intermetallic HfRh₂ (No. 65) by DFT (r2SCAN) -> ρ(300 K) 15.3 micro-ohm cm
AlZr₂N MAX phase by DFT (r2SCAN) -> ρ(300 K) 24.6 micro-ohm cm
Pr2ZnBi4 (P-4m2) by DFT (r2SCAN) -> ρ(300 K) 21.9 micro-ohm cm
zirconium tantalum carbide (Zr₅TaC₆) (No. 12) by DFT (r2SCAN) -> ρ(300 K) 17.5 micro-ohm cm
Ir2ZrSi (Pnma) by DFT (r2SCAN) -> ρ(300 K) 76.7 micro-ohm cm
hafnium niobium carbide (HfNb₃C₄) (No. 12) by DFT (r2SCAN) -> ρ(300 K) 28.3 micro-ohm cm
Li3PdH2 (P-3m1) by DFT (r2SCAN) -> ρ(300 K) 6.5 micro-ohm cm
intermetallic ScPtCu₂ (No. 139) by DFT (r2SCAN) -> ρ(300 K) 10.0 micro-ohm cm
nickel platinum boride (Ni₂PtB) (No. 63) by DFT (r2SCAN) -> ρ(300 K) 12.8 micro-ohm cm
lithium samarium germanide (Li₄Sm₃Ge₄) (No. 71) by DFT (r2SCAN) -> ρ(300 K) 39.9 micro-ohm cm
yttrium platinum phosphide (YPt₈P₂) (No. 12) by DFT (PBEsol) -> ρ(300 K) 31.1 micro-ohm cm
zirconium niobium carbide (Zr₂NbC₃) (No. 164) by DFT (r2SCAN) -> ρ(300 K) 29.5 micro-ohm cm
Zr₂CN (No. 166) by DFT (r2SCAN) -> ρ(300 K) 12.8 micro-ohm cm
scandium zirconium nitride (ScZr₆N₈) (No. 225) by DFT (r2SCAN) -> ρ(300 K) 18.2 micro-ohm cm
lanthanum bismuth telluride (La₃Bi₂Te) (No. 71) by DFT (r2SCAN) -> ρ(300 K) 26.8 micro-ohm cm
calcium cobalt silicide (CaCo₂Si₂) (No. 139) by DFT (PBEsol) -> ρ(300 K) 11.7 micro-ohm cm